Computed values

PBEsol predicts that the V(Nb)⁰ defect in niobium monoxide (#221) (24-atom simulation cell, Nb-rich chemical potentials) has an energy of formation of 1.99 eV.

WC predicts that a neutral Te vacancy (next to 3 Ge and 3 Y) in Ge2Y2Te5 (P-3m1) (36-atom cell, from the pure elements) (remark: doubtful: it includes the strain energy of another functional's geometry) has an energy of formation of 2.79 eV.

PBE predicts that the V(Al)⁰ defect (next to 3 Ru) in Al₆NiRu (#187) (32-atom host supercell, chemical potentials taken from the elemental phases) (remark: doubtful: it includes the strain energy of another functional's geometry) has an energy of formation of 0.99 eV.

SevenNet-0 (machine-learned potential) predicts that the V(F)⁰ defect in matlockite-type BaFI (#129) (24-atom host supercell, chemical potentials taken from the elemental phases) (remark: doubtful: it relaxed to a cell whose proportions differ from the given one's by over 8%) has an energy of formation of 4.90 eV.

LAK gives a neutral Al interstitial in Al4Sb3P (P-43m) (32-atom cell, from the pure elements) (remark: doubtful: it includes the strain energy of another functional's geometry) an energy of formation of 2.76 eV.

r2SCAN predicts that the Alᵢ⁰ defect in purple plague (AuAl₂) (24-atom simulation cell, Au-rich chemical potentials) has an energy of formation of 2.12 eV.

MACE-MPA-0+D3(BJ) (machine-learned potential) predicts that the Al(P)⁰ defect in wurtzite aluminum phosphide (#186) (36-atom simulation cell, Al-rich chemical potentials) has an energy of formation of 2.18 eV.

PBEsol+D3(BJ) gives a neutral As vacancy (site 1 of 5) in In4AlAs5 (Cm) (30-atom cell, from the pure elements) (remark: doubtful: it includes the strain energy of another functional's geometry) an energy of formation of 2.90 eV.

PBEsol predicts that the Bᵢ⁰ defect in lanthanum hexaboride (#221) (28-atom simulation cell, B-rich chemical potentials) has an energy of formation of 4.09 eV.

r2SCAN predicts that the V(Si)⁰ defect (site 4 of 5) in ordered Ge₀.₅Si₂.₅N₄ (#6) (28-atom host supercell, chemical potentials taken from the elemental phases) has an energy of formation of 11.84 eV.

r2SCAN+rVV10 predicts that the V(Se)⁰ defect (site 6 of 7) in ordered WSe₁.₇₅Te₀.₂₅ (#156) (36-atom host supercell, chemical potentials taken from the elemental phases) has an energy of formation of 3.41 eV.

PBE predicts that the Ni(Co)⁰ defect (site 2 of 2) in NiCo₃Si₈ (#65) (24-atom host supercell, chemical potentials taken from the elemental phases) (remark: doubtful: it includes the strain energy of another functional's geometry) has an energy of formation of 0.20 eV.